First-principles data

zinc oxide (ZnO) (P63mc), wurtzite phase, under pure shear stress on the (10-10) plane in the [0001] direction by RPBE (remark: past the first instability in r2SCAN) -> true shear stress (at 31.5% shear strain) 11.0 GPa, true shear stress (at 35% shear strain) 11.3 GPa
GaAs (F-43m), in shear on (001) along [100], other stresses relaxed by r2SCAN -> true shear stress (at 35% shear strain) 11.2 GPa
Si3N4 (P63/m), β-Si3N4 structure, (10-10)[-12-10] shear, other stress components relaxed by PBEsol -> true shear stress (at 21% shear strain) 20.9 GPa, true shear stress (at 24.5% shear strain) 23.7 GPa
Ru (P63/mmc), sheared along [-12-10] on (10-10), cell otherwise free to relax by PBEsol -> true shear stress (at 1.4% shear strain) 2.92 GPa, true shear stress (at 3.5% shear strain) 7.27 GPa, true shear stress (at 7% shear strain) 14.1 GPa, true shear stress (at 10.5% shear strain) 19.6 GPa